DFT results

Q: What does DFT (PBEsol) give for Ba$_2$AgSi (space group R3m)?
A: The density of states within about 0.2 eV of the Fermi energy is 0.681 states/eV per atom, the average v$_F$ is 2.640 10⁵ m/s, the G$_{VRH}$ is 7.64 GPa, the modulus of elasticity (Hill average) is 19.67 GPa, the elastic stiffness constant C$_{11}$ is 49.79 GPa and the elastic stiffness constant C$_{12}$ is 9.25 GPa.

Q: What does DFT (PBEsol) give for La$_6$Al$_2$O (space group Fm$\bar{3}$m) ([110] axis strained uniaxially by -0.75%)?
A: The density of states within about 0.2 eV of the Fermi energy is 1.052 states/eV per atom, the total energy per atom referenced to zero strain is 0.321 meV/atom and the axial stress under uniaxial loading (tensile positive) is -0.493 GPa.

Q: What does optPBE-vdW give for HfSn$_2$ (space group Cmcm) (-2.25% (001) biaxial strain)?
A: The density of states within about 0.2 eV of the Fermi energy is 0.401 states/eV per atom, the total energy per atom referenced to zero strain is 7.616 meV/atom and the average of the two in-plane principal stresses (tension taken as positive) is -2.411 GPa.

Q: What does r2SCAN meta-GGA give for SrPd$_2$Al (space group P6$_3$/mmc)?
A: The density of states within about 0.2 eV of the Fermi energy is 0.403 states/eV per atom.

Task: estimate the HSE06 hybrid DFT result for MgZrIrCo (space group F-43m) (+1.5% biaxial strain in the (110) plane).
Answer: density of states within about 0.2 eV of the Fermi energy 0.096 states/eV per atom, total energy per atom referenced to zero strain 7.117 meV/atom and average of the two in-plane principal stresses (tension taken as positive) 4.838 GPa

Q: What does DFT (PBEsol) give for HfAgSn$_2$ (space group P4/mmm)?
A: The density of states within about 0.2 eV of the Fermi energy is 0.450 states/eV per atom, the average v$_F$ is 5.618 10⁵ m/s, the G$_{VRH}$ is 22.73 GPa, the modulus of elasticity (Hill average) is 63.35 GPa, the elastic stiffness constant C$_{11}$ is 113.0 GPa and the elastic stiffness constant C$_{12}$ is 101.0 GPa.

Task: estimate the WC result for CuNiP (space group P4/nmm).
Answer: density of states within about 0.2 eV of the Fermi energy 0.641 states/eV per atom

Task: estimate the LDA (VWN) result for InNi$_2$Sn (space group P4/mmm).
Answer: density of states within about 0.2 eV of the Fermi energy 0.336 states/eV per atom and average v$_F$ 7.131 10⁵ m/s

Task: estimate the MS2 result for Mo$_3$Ru$_5$ (space group P$\bar{6}$m2).
Answer: density of states within about 0.2 eV of the Fermi energy 0.895 states/eV per atom

Q: What does DFT (PBEsol) give for Cu$_2$AgZn (space group P4/mmm)?
A: The density of states within about 0.2 eV of the Fermi energy is 0.287 states/eV per atom, the G$_{VRH}$ is 30.87 GPa, the modulus of elasticity (Hill average) is 86.16 GPa, the elastic stiffness constant C$_{11}$ is 145.8 GPa, the elastic stiffness constant C$_{12}$ is 129.1 GPa and the elastic stiffness constant C$_{13}$ is 136.3 GPa.

Q: What does PBEsol+SOC give for EuPtAgGe$_2$ (space group I$\bar{4}$m2) (remark: not the ground state)?
A: The density of states within about 0.2 eV of the Fermi energy is 1.344 states/eV per atom, the maximum local spin moment is 6.426 μ_B and the largest magnitude of the atomic orbital moment μ$_L$ is 0.474 μ_B.

Task: estimate the r2SCAN meta-GGA result for CdY$_2$Ag (space group P4/mmm) (+2.4% (001) biaxial strain).
Answer: density of states within about 0.2 eV of the Fermi energy 0.724 states/eV per atom, average v$_F$ 4.074 10⁵ m/s and average of the two in-plane principal stresses (tension taken as positive) 2.179 GPa

Q: What does r2SCAN meta-GGA give for WTaGeSi$_3$ (space group Cm)?
A: The density of states within about 0.2 eV of the Fermi energy is 0.221 states/eV per atom, the polarization-averaged intraband plasma energy is 4.334 eV and the directionally averaged resistivity–mean free path product is 18.77 10⁻¹⁶ Ω m².

Q: What does r2SCAN meta-GGA give for MgAg$_2$ (space group C2/c)?
A: The density of states within about 0.2 eV of the Fermi energy is 0.262 states/eV per atom, the polarization-averaged intraband plasma energy is 7.435 eV and the directionally averaged resistivity–mean free path product is 11.30 10⁻¹⁶ Ω m².

Task: estimate the SOGGA result for YZrInGa (space group F$\bar{4}$3m).
Answer: density of states within about 0.2 eV of the Fermi energy 1.145 states/eV per atom and average v$_F$ 3.022 10⁵ m/s

Task: estimate the BLYP result for Zn4Ag4Ge (space group I4/mmm).
Answer: density of states within about 0.2 eV of the Fermi energy 0.269 states/eV per atom

Task: estimate the DFT (PBEsol) result for Y$_4$Sn$_2$N (space group I4/mmm) (at the lattice parameters of Y$_4$Ge$_2$N).
Answer: density of states within about 0.2 eV of the Fermi energy 0.679 states/eV per atom

Q: What does HSE06 hybrid DFT give for RhPt5 (space group Cmmm) (+1.5% biaxial strain in the (010) plane)?
A: The density of states within about 0.2 eV of the Fermi energy is 1.350 states/eV per atom, the total energy per atom referenced to zero strain is 5.697 meV/atom and the average of the two in-plane principal stresses (tension taken as positive) is 3.380 GPa.

Q: What does LAK give for Ba2SrMg (space group F-43m) (remark: doubtful)?
A: The density of states within about 0.2 eV of the Fermi energy is 0.863 states/eV per atom and the average v$_F$ is 2.525 10⁵ m/s.

Task: estimate the DFT (PBEsol) result for TiMoC (space group P31m).
Answer: density of states within about 0.2 eV of the Fermi energy 0.641 states/eV per atom, G$_{VRH}$ 129.1 GPa, modulus of elasticity (Hill average) 331.7 GPa, elastic stiffness constant C$_{11}$ 435.2 GPa, elastic stiffness constant C$_{12}$ 167.7 GPa and elastic stiffness constant C$_{13}$ 169.7 GPa

Q: What does HSE06 hybrid DFT give for Zr$_2$W$_2$C$_3$ (space group Imm2) (at the lattice parameters of Ti$_2$W$_2$C$_3$)?
A: The density of states within about 0.2 eV of the Fermi energy is 0.279 states/eV per atom.

Q: What does LAK give for Ti3Mo3Ge2Si (space group P-62m) (+2% uniaxial strain along [0001])?
A: The density of states within about 0.2 eV of the Fermi energy is 0.815 states/eV per atom, the total energy per atom referenced to zero strain is 3.509 meV/atom and the axial stress under uniaxial loading (tensile positive) is 3.680 GPa.

Task: estimate the DFT (PBEsol) result for corundum-type titanium(III) oxide (space group R$\bar{3}$c).
Answer: density of states within about 0.2 eV of the Fermi energy 0.555 states/eV per atom

Q: What does HISS give for ZrW$_3$B$_4$ (space group Pmm2)?
A: The density of states within about 0.2 eV of the Fermi energy is 0.253 states/eV per atom.